How well do first-principles methods describe La3Ni (Pnma)?

Formation energy: calculated: vdW-DF3-opt2 -0.2 eV/atom; PET-OMat (a learned potential that was trained on PBE), at its own relaxed structure and not DFT's -0.192 eV/atom; MACE-MPA-0 (a learned potential that was trained on PBE), at its own relaxed structure and not DFT's -0.204 eV/atom; vdW-DF-cx -0.179 eV/atom; vdW-DF2 -0.274 eV/atom; r2SCAN0 -0.158 eV/atom; r2SCAN+D3 -0.158 eV/atom; BEEF-vdW -0.204 eV/atom; PBEsol -0.167 eV/atom; r²SCAN -0.167 eV/atom; PBE0 -0.189 eV/atom; PBE -0.188 eV/atom; LDA -0.165 eV/atom; HSE06 -0.178 eV/atom | measured: -52.1 kJ/mol, or -0.135 eV/atom (formation enthalpy)